Crystal & System & Functional & Remark & Single-mode anharmonic fundamental ν_01 [1/cm] & First overtone ν_02 (anharmonic) [1/cm] & Anharmonic fundamental wavenumber with deuterium substituted for hydrogen [1/cm] & ν(H)/ν(D) (anharmonic) & Relative anharmonic correction to the harmonic frequency [%] \\
\hline
theta-alumina & V_Al–H_i center, charge -2, Cs symmetry, local vibrational mode: the only one, mainly a stretch of O-H & r2SCAN meta-GGA & - & 3508 & 6835 & 2588 & 1.355 & -4.7 \\
aluminum arsenide (AlAs) & V_As–H_i center, charge +2, C3v symmetry, local vibrational mode: the highest of 3, mainly a stretch of Al-H & r2SCAN meta-GGA & the neighbours' giving way would lower it by roughly 1% & 1444 & 2797 & 1057 & 1.366 & -5.9 \\